formula  symmetry  system  theory  remark  vertical photoluminescence energy for electron capture at charge +1 [eV]  vertical optical ionization energy, electron to the conduction band, initial charge state 0 [eV]  vertical emission energy for radiative hole capture at charge state 0 [eV]  vertical photoionization energy for hole emission from charge state +1 [eV]
4H-SiC  P63mc  vanadium (V, which isn't a vacancy) on Si's site next to a vacancy of C, on the hexagonal site of C and the hexagonal site of Si, net spin 2 μB at charge +1 and 1 μB at charge 0  DFT-r2SCAN  the spin is unsure; such energies were too low in their lab check  1.09  2.02  0.59  1.52